Computed values

Formula & System & Theory & Remark & Log10 of the uptake rate on W(110) over that on TiO2 (150 °C) & Log10 of the uptake rate on W(110) over that on TiO2 (250 °C) & Log10 of the uptake rate on W(110) over that on TiO2 (350 °C) \\
\hline
bare W(110) versus amorphous TiO2 with 4.1 OH per nm² & initial uptake of tetrakis(dimethylamido)hafnium after the inhibitor 3-hexyne (100 Pa; a layer with a one-molecule gap in each cell wherever it stays), precursor at 10 Pa & transition-state theory on r2SCAN+rVV10 (no better than guessing on published processes) & this method missed its lab check on sticking probabilities; first steps on ideal surfaces, not a film's selectivity; one patch of a glass that a learned potential made; this approach missed its lab check on selectivity; uptake on TiO2 is rough; uptake on W(110) is rough & -5.3 & -8.1 & -8.4 \\